First-principles data

Formula & Functional & Remark & Thermochemical threshold energy at 0 K [eV] \\
\hline
gas-phase dissociative electron attachment e⁻ + LaCp2Br → LaCpBr + Cp⁻ & r2SCAN-D4//ωB97X-D3(BJ) & not checked against measurements & 2.46 \\